Calculated properties

- m-HfO₂(1̄11) with surface chlorine in both bridging (6.9 nm⁻²) and terminal (2.3 nm⁻²) positions, tricarbonyl(2,3-dimethylbutadiene)ruthenium adsorbed, 1.31 nm² cell: r²SCAN+rVV10 (remark: includes the strain of a crowded layer) closest H···Cl contact, H of the molecule to Cl of the surface 2.82 Å, total Bader charge of the adsorbed molecule -0.01 e
- OH-terminated amorphous SiO₂ (4.1 OH nm⁻²), reaction O-H* + SiHCl3 → O-SiHCl2* + HCl, 1.45 nm² cell, gas at 10 Pa: transition-state theory on r²SCAN+rVV10 (remark: this method missed its lab check on sticking probabilities; a lower path may exist; one patch of a glass that a learned potential made; the reference surface relaxed to a lower form; the slab has a lower form) log10 kr (reverse reaction, kr in s⁻¹) at 250 °C 2.0
- bare ruthenium(101̄0), reaction [C6H5N]H* + Ru(EtCp)2 → [C6H5N]Ru(EtCp)* + EtCpH (Ru(EtCp)2 = bis(ethylcyclopentadienyl)ruthenium) at a full inhibitor layer of aniline (bound by aniline → C6H6N* + ½ H2; 3.3 per nm²), 0.92 nm² cell: optB88-vdW//r²SCAN+rVV10 (remark: not checked against measurements; a spectator ligand has slipped on or left its metal; an unconfirmed saddle; crowded by its periodic images; its electronic state is in doubt; r2SCAN+rVV10's magnetism here may be an artefact) ETS − EIS, with the adsorbed state as initial state (IS) 3.33 eV
- bare copper(111), triisobutylaluminium adsorbed on a full inhibitor layer of aniline (bound by aniline → C6H6N* + ½ H2; 5.4 per nm²), 1.48 nm² cell: r²SCAN+rVV10 (remark: not checked against measurements) adsorption energy of the intact molecule, negative when bound -0.67 eV
- clean TiN(100) surface, reaction Mo(CO)6 → Mo(CO)5* + CO* at a full inhibitor layer of ethanethiol (bound by EtSH → C2H5S* + ½ H2; 5.0 per nm²), 1.78 nm² cell, gas at 10 Pa: transition-state theory on rev-vdW-DF2//r²SCAN+rVV10 (remark: not checked against measurements; its electronic state is in doubt; the product can fall back, so it assumes a further step that takes 1 s; with estimated vibrations) log10 of the net rate per site in s⁻¹ at 150 °C, ignoring competing reactions -26.3, log10 of the net rate per site in s⁻¹ at 250 °C, ignoring competing reactions -22.5, log10 of the net rate per site in s⁻¹ at 350 °C, ignoring competing reactions -21.4
- bare tungsten(110), reaction Hf(OiPr)4 → Hf(OiPr)3* + OiPr* (Hf(OiPr)4 = tetraisopropoxohafnium) at a full inhibitor layer of butanethiol (bound by BuSH → C4H9S* + ½ H2; 6.1 per nm²), 1.48 nm² cell: r²SCAN+rVV10 (remark: not checked against measurements; a structure isn't fully relaxed; from a constrained structure, not a true saddle) apparent barrier (transition state vs. separated reactants) 8.38 eV, ETS − EIS, with the adsorbed state as initial state (IS) 9.10 eV, ΔETS = ETS(with inhibitor) − ETS(without inhibitor), best site on each surface 11.86 eV
- OH-terminated amorphous Al₂O₃ (7.2 OH nm⁻²), reaction MoCl5 → MoCl4* + Cl* at a full inhibitor layer of benzoic acid (bound by PhCOOH + OH* → C7H5O2* + H2O; 4.5 per nm²), 1.11 nm² cell, gas at 10 Pa: transition-state theory on optB88-vdW//r²SCAN+rVV10 (remark: not checked against measurements; from a constrained structure, not a true saddle; one patch of a glass that a learned potential made; the slab has a lower form; with estimated vibrations) common logarithm of the forward reaction rate coefficient (per second, from the adsorbed state) at 400 °C -26.6